an antiparallel bilayer of BN in Ab Cb stacking, sites lettered from the bottom, anions in capitals by RPA@PBEsol on r2SCAN+rVV10 geometries (remark: not checked against measurements; sensitive to the layer spacing, which this method didn't relax) -> energy relative to Ab Ba stacking 5.54 meV per unit cell